Compound; Space group; System; Theory; Remark; Result
TlMnVBr6; P312; neutral H interstitial, 27-atom cell, from the pure elements; r2SCAN; doubtful: the run may have ended in a false, metastable or unconverged electronic or spin state; formation energy 0.26 eV
trigonal SrCaAu₂Sn₂; #164; point defect Ba_Sr, 1 out of 6; vdW-DF2; doubtful: it includes the strain energy of another functional's geometry; substitutional energy -0.09 eV
RuRh4Al5; P4/mmm; -; LDA; -; average DOS within approximately ±0.2 eV of the Fermi level 0.228 states/eV per atom
α-Bi₂SeO₅; #39; point defect V_Se[0], 32-atom supercell; HSE06@PBE; -; calculated gap between the highest occupied and lowest unoccupied levels 1.948 eV
trigonal Mg₃Y₃Rh₂Zn; #157; point defect V_Mg[0], pure-element reservoirs, 27-atom supercell; r2SCAN; -; formation energy 0.60 eV
Zn3CdHg2O6; Cm; -; BEEF-vdW; -; enthalpy of formation -0.90 eV atom⁻¹
monoclinic MgGaAs; #5; -; HSE06; -; "unit-cell parameter a 7.855 Å; unit-cell edge length b 4.560 Å; unit cell dimension c 7.977 Å; density 4.141 g/cm^3; mean nearest-neighbour distance 2.565 Å; angle β between the conventional lattice vectors a and c 108.5 °"
monoclinic Na₂TlAs(010); #11; 4.5 Å thick film; HSE06; -; EA 1.86 eV